DFT results

At the DFT-r2SCAN level, tetragonal TiRuO₄ (P-42₁m) shows a lattice parameter a of 4.611 angstrom and a cell parameter along the c axis of 5.913 angstrom.
At the PBE+D3(BJ) level, monoclinic Sn₇ZnO₈ (Cm) shows a lattice parameter a of 12.14 angstrom, a lattice parameter b of 7.709 angstrom, a cell parameter along the c axis of 6.071 angstrom, a crystallographic density Dx of 6.125 g/cm^3, an average distance from each atom to its closest neighbor of 2.164 angstrom and a conventional unit-cell parameter β of 102.1 °.
At the DFT-PBE level, trigonal AuAg₂ (P-3m1) shows a lattice parameter a of 2.938 angstrom and a cell parameter along the c axis of 7.159 angstrom.
In the lab, CuTe2 (Pa-3) shows a = 6.6 Å. At the DFT-PBE level, cubic CuTe₂ (Pa-3) shows a lattice parameter a of 6.654 angstrom.
According to DFT (LDA), a Sn substitutional on Ga in WZ GaAs (site fraction 1/24) has a lattice parameter a of 3.976 angstrom, a cell parameter along the c axis of 6.520 angstrom, a mean dopant-site bond length (CN = 4) of 2.607 angstrom and a volume change per atom of 1.674 %.
At the DFT-PBE level, a Ge substitutional on Al (site 1 of 2) in monoclinic Al₄C₃ (C2/m) (+1.2% (11-20) epitaxial strain, dopant fraction 1/16) shows a lattice parameter a of 5.879 angstrom, a lattice parameter b of 3.342 angstrom, a cell parameter along the c axis of 8.698 angstrom, a mean dopant-site bond length (CN = 4) of 2.031 angstrom and a volume change per atom of -0.024 %.
According to DFT-r2SCAN, RbLiSe (P4/nmm) has a lattice parameter a of 4.607 angstrom and a cell parameter along the c axis of 7.495 angstrom.
According to DFT-PBE, tetragonal AlCu (P4/mmm) has a lattice parameter a of 2.825 angstrom and a cell parameter along the c axis of 3.392 angstrom.
At the DFT-PBE level, orthorhombic Y₃TaO₇ (Cmcm) shows a lattice parameter a of 7.454 angstrom, a lattice parameter b of 10.55 angstrom, a cell parameter along the c axis of 7.511 angstrom, a crystallographic density Dx of 6.295 g/cm^3, an average distance from each atom to its closest neighbor of 2.104 angstrom and an average bond length from Ta to its 6 closest atoms of 1.993 angstrom.
According to DFT-r2SCAN, tetragonal Ge₂SiN₄ (I-42d) has a lattice parameter a of 6.728 angstrom and a cell parameter along the c axis of 6.610 angstrom.
According to DFT-PBE, an I substitutional on Se (site 2 of 6) in trigonal ordered Mg₀.₅Zn₀.₅Se (P3m1) (site fraction 1/18) has a lattice parameter a of 4.187 angstrom, a cell parameter along the c axis of 20.58 angstrom, a mean dopant-site bond length (CN = 4) of 2.964 angstrom and a volume change per atom of 3.179 %.
At the DFT (LDA) level, rhombohedral RuCuAl₄ (R-3m) shows a lattice parameter a of 4.048 angstrom and a cell parameter along the c axis of 20.14 angstrom.